[r2SCAN with HSE06 band edges] W2O3(PO4)2 [Pnma], interstitial O: ZPL for capture of a valence-band hole (initial charge state 0) = 2.12 eV, reorganization energy for hole capture by the q = 0 defect = 1.50 eV
[DFT-HSE06] β-TiBa2O4, chlorine incorporated on the oxygen sublattice, Wyckoff position 4e at (0.14, 0.68, 0.64) (remark: further charges may be stable): ZPL for capture of a valence-band hole (initial charge state 0) = 4.29 eV, reorganization energy for hole capture by the q = 0 defect = 1.38 eV, average vibrational quantum for hole capture by a center of charge 0 = 56 meV, classical hole capture barrier (q = 0) = 1.53 eV, E_em (radiative h⁺ capture, initial charge 0) = 2.90 eV, PL FWHM (300 K, hole capture, initial charge 0) = 0.73 eV